Simulation summary

According to r2SCAN meta-GGA, an O atom (bonded to 2 In and 2 Ga; to 1 In and 2 Ga without the defect; 3.62 Å from the defect) at an O vacancy (charge +2; the missing O was bonded to 2 Ga and 1 Zn; nearest metals Zn at 1.6 Å, Ga at 2.3 Å, Ga at 2.3 Å, Ga at 2.6 Å and Ga at 3.2 Å) in amorphous-phase InGaZnO4 (remark: such values missed their lab check; a learned potential made the glass) has a ¹⁷O quadrupole coupling constant (C_Q) of 4.69 MHz and an EFG asymmetry parameter η of 0.51. According to harmonic transition-state theory on optB88-vdW//rev-vdW-DF2, SiH3Br* → SiH2Br* + H* on the Si-terminated tetragonal MoSi2(112) surface (remark: the same calculation in rev-vdW-DF2 missed its lab check on barriers) has a log10 k_fwd (s⁻¹) at 200 °C of 6.4, a log10 k_fwd (s⁻¹) at 300 °C of 7.3, a log10 k_fwd (s⁻¹) at 400 °C of 7.9, a common logarithm of the rate constant of the back reaction in s⁻¹ per site, at 300 °C and unit coverages of -1.6 and a base-10 logarithm of the reactive sticking coefficient at 300 °C of -4.4. At the rev-vdW-DF2 level, a lone Rh ad-atom directly on InP(110), with no layer in between (remark: the same calculation in r2SCAN+rVV10 missed its lab check on barriers; it lies within the top layers, so is no ordinary adatom) shows an adatom migration barrier for hopping in the most favourable direction of 0.482 eV and an adatom migration barrier for hopping in the second most favorable direction of 1.476 eV. At the PBE0-D3(BJ)//ωB97X-D3(BJ) level, the gas-phase dissociative ionization e⁻ + Ti(NEtMe)4 → Ti(NEtMe)3⁺ (rearranged) + NEtMe + 2 e⁻ (remark: not checked against measurements) shows a thermochemical threshold at 0 K of 8.46 eV. According to ωB97M-V//ωB97X-D3(BJ), gaseous SnH(vinyl) (name: hydrido(vinyl)tin) has a GS spin multiplicity of 1. At the r2SCAN meta-GGA level, an In atom (neighbours O at 2.06, 2.08 and 2.08 Å; nearest metal Zn at 3.07 Å; 1.89 Å from the defect) with the most spin in its sphere at an O vacancy holding one H (charge 0; as H on metal; the missing O was bonded to 2 In and 2 Zn; nearest metals In at 1.9 Å, In at 2.2 Å, Zn at 2.3 Å, Zn at 2.5 Å and In at 3.5 Å) in a-InGaZnO (In:Ga:Zn = 1:1:4) (remark: not checked against measurements; a learned potential made the glass; it may ionize in a larger cell; this method's Ga and In couplings were 30 to 70% too small in two measured radicals; the isotropic part lacks core polarization; this form is never the stable one in HSE06) shows an isotropic ¹¹⁵In HFCC of 2350 MHz, a ¹¹⁵In hyperfine interaction along the principal axis of weakest coupling of 2270 MHz, a ¹¹⁵In hyperfine coupling tensor principal component (intermediate in magnitude) of 2277 MHz and a principal ¹¹⁵In hyperfine coupling constant of greatest magnitude of 2504 MHz. According to r²SCAN with HSE06 band edges + a polaron self-interaction correction, K_{Sn} in rutile SnO2 [P4_2/mnm] (remark: an unsure finite-size correction) has an E_ZPL (electron capture, initial charge -2) of 0.61 eV, a structural relaxation energy after a defect of charge -2 captures an electron of 1.07 eV, an average vibrational quantum for electron capture by a centre of charge -2 of 51 meV, a lower limit of the Huang-Rhys parameter for electron capture at q = -2 of 21.1 and a classical energy barrier to non-radiative electron capture by the defect in charge state -2 of 0.05 eV. At the r2SCAN meta-GGA level, F_{O} in HfO2 [Pca2_1] (in its lowest form at each charge) (remark: not checked against measurements) shows a (1+/1−) defect level above the top of the valence band of 4.70 eV, a rate of change with pressure of ET − EV for the (+1/-1) level of 13 meV/GPa and a rate of change with pressure of EC − ET for the (+1/-1) level of -2 meV/GPa. According to unimolecular rate theory on CCSD(T)//PBE0-D3(BJ), gaseous HMe-amd (10 Pa in 100 Pa of N2, HMe-amd: N,N'-dimethylacetamidine) (remark: the same calculation in ωB97M-V missed its lab check on main-group rates; faster routes may be missing) has a log10 of the upper limit to the total single-step unimolecular decomposition rate in s⁻¹ at 100 °C of -25.5, a log10 of the upper limit to the total single-step unimolecular decomposition rate in s⁻¹ at 200 °C of -16.1, a log10 of the upper limit to the total single-step unimolecular decomposition rate in s⁻¹ at 300 °C of -9.9, a log10 of the upper limit to the total single-step unimolecular decomposition rate in s⁻¹ at 400 °C of -5.6 and a conservative (lower-bound) decomposition temperature, total one-step unimolecular rate of 0.01 s⁻¹ of 515 °C. At the PBE0-D3(BJ)//ωB97X-D3(BJ) level, the gas-phase dissociation BCl(NMe3) → B(NMe3) + Cl (remark: not checked against measurements) shows a D_0 of 4.79 eV. At the ωB97X-D3(BJ) level, the transition state of the gas-phase reaction Hf(N(CH3)2)4 + cyclo[NHSiH2NHSiH2] → Hf(cyclo[NSiH2NHSiH2])(N(CH3)2)3 + HN(CH3)2 (singlet path; second reactant: a molecular model of a silazane ring of two Si; surface modeled: silicon nitride) shows a length of the Hf-N bond being cleaved of 2.23 Å, a Mayer bond order of the scissile hafnium–nitrogen bond of 0.63, a length of the H-N bond being cleaved of 1.21 Å, a Mayer bond order of the scissile hydrogen–nitrogen bond of 0.49, a r_Hf–N (forming bond) of 2.31 Å and a MBO of the forming Hf–N bond of 0.47. According to HSE06 (partly with r²SCAN force constants) + T-matrix and Boltzmann transport, Ni_{Si} in 3C-SiC (charge +2, no free-carrier scattering, 1e20 defects/cm³) (remark: the same calculation in r2SCAN missed its lab check on dopants that give free carriers; the defect's scattering is probably a little low; may not be converged in the phonon mesh; from a small supercell, whose images affect the defect strongly) has a lattice thermal conductivity at 300 K with a boundary scattering length of 20 nm of 29.6 W m-1 K-1, a lattice thermal conductivity at 300 K with a boundary scattering length of 100 nm of 63.9 W m-1 K-1 and a lattice thermal conductivity at 300 K with a boundary scattering length of 1000 nm of 115 W m-1 K-1.